First-principles data

formula & theory & Zr-I distance in the transition state (breaking bond) [Å] & magnitude of the transition state's imaginary frequency (rigid slab) [cm-1] & net Bader charge on the adsorbate in the transition state [e] & zero-point correction to the forward barrier [eV] \\
\hline
the reaction ZrI4* → ZrI3* + I* on Al-terminated D023-ZrAl3(110) & rev-vdW-DF2 & 4.11 & 26 & -1.14 & -0.01 \\